Calculated properties

Crystal	Space group	Functional	Result
C12H12FNO3	#2	r2SCAN+rVV10	electric field gradient (EFG) Vzz at nitrogen nuclei -4.62 ×10²¹ V/m²; ηQ(N) 0.91; magnitude of e²qQ/h at the N site 2.29 MHz; highest N NQR frequency 2.23 MHz; electric field gradient (EFG) Vzz at fluorine nuclei 27.3 ×10²¹ V/m²; ηQ(F) 0.13
YbFe2P2	#139	r²SCAN	mean Yb Bader volume 14.0 Å^3; mean Fe Bader volume 10.9 Å^3; mean P Bader volume 16.2 Å^3